- Ta3VPt4 (Fmm2): r2SCAN avg. distance from Ta to its 12 NNs 2.822 Å
- MgSc2In intermetallic (Fm-3m, cubic), substitutional zinc impurity at the magnesium site, site fraction 1/8: SG4 (remark: doubtful: it includes the strain energy of another functional's geometry) substitution energy -0.5 eV
- Sb4SeTe5 (R3m), Ge substituting for Sb (site 2 of 4), 1 in 16: rVV10 substitution energy 0.2 eV
- Zn8S3Se3Te2 (P3m1), As substituting for Te (site 1 of 2), 1 in 6: r²SCAN+D3(BJ)-ATM (remark: doubtful) net spin magnetic moment per cell 0.047 μB, highest spin moment of any atom 0.032 μB